DFT results

We ran PBEsol on HfZrO (hafnium zirconium oxide) (space group P3m1, No. 156) (under +1.2% shear between [0001] and [1-100]) and found that its mean density of states in a window of roughly ±0.2 eV centred on EF is 0.294 states/eV per atom, its average electron speed at the Fermi level is 5.164 10⁵ m/s, its direction-averaged Drude plasma frequency is 4.048 eV, its product of resistivity and electron mean free path, averaged over directions is 18.04 10⁻¹⁶ Ω m², its E(ε) − E(0) is 0.703 meV atom⁻¹ and its shear stress is 1.214 GPa. We ran r²SCAN+D3(BJ)-ATM on Fe2P-type Pd2Ge (under +5.4% shear between [0001] and [11-20]) and found that its mean density of states in a window of roughly ±0.2 eV centred on EF is 0.236 states/eV per atom, its E(ε) − E(0) is 11.66 meV atom⁻¹ and its shear stress is 4.605 GPa. When Ta2GaC MAX phase (space group P63/mmc) is calculated with HSEsol, the mean density of states in a window of roughly ±0.2 eV centred on EF is 0.293 states/eV per atom. When intermetallic MgHg3RhNi (space group C2/m, No. 12) (at 4 gigapascals) is calculated with HSE06, the mean density of states in a window of roughly ±0.2 eV centred on EF is 0.334 states/eV per atom. When NiGe2 (nickel germanide) (space group Pnnm, No. 58) is calculated with r²SCAN+rVV10, the mean density of states in a window of roughly ±0.2 eV centred on EF is 0.349 states/eV per atom. We ran LDA (VWN) on Ti4AgAl5 (space group P4/mmm) and found that its mean density of states in a window of roughly ±0.2 eV centred on EF is 0.767 states/eV per atom. When W2GaC (tungsten gallium carbide) (space group R3m, No. 160) (+2.4% equibiaxial strain in (0001)) is calculated with optB86b-vdW, the mean density of states in a window of roughly ±0.2 eV centred on EF is 0.592 states/eV per atom and the average electron speed at the Fermi level is 4.900 10⁵ m/s. When V3Mo5 (space group Im-3m) is calculated with revTPSS, the mean density of states in a window of roughly ±0.2 eV centred on EF is 0.546 states/eV per atom.